We ran PBEsol on HSE06 geometries on a regular Si-Si bond with added H (charge 0; spin moment 1 μB; 0.5 Å into the Si from the interface; nearest its centre are Si at 0.7 Å, O at 1.3 Å and O at 1.9 Å) in a stack of SiO2 on Si(001) (model 3) (remark: atoms' shifts narrowly missed their lab check; one small model of the interface; the passivant doesn't stay bonded at the defect; the named bond stays whole, and another breaks) and found that its initial-state Si 2p binding-energy shift caused by the defect (one atom 0.7 Å from the defect's centre) is 0.10 eV, its initial-state O 1s binding-energy shift caused by the defect (one atom 1.3 Å from the defect's centre) is 0.04 eV, its initial-state O 1s binding-energy shift caused by the defect (one atom 1.9 Å from the defect's centre) is 0.03 eV, its initial-state Si 2p binding-energy shift caused by the defect (one atom 2.2 Å from the defect's centre) is -0.13 eV, its initial-state Si 2p binding-energy shift caused by the defect (one atom 3.0 Å from the defect's centre) is 0.03 eV and its initial-state Si 2p binding-energy shift caused by the defect (one atom 3.1 Å from the defect's centre) is -0.14 eV.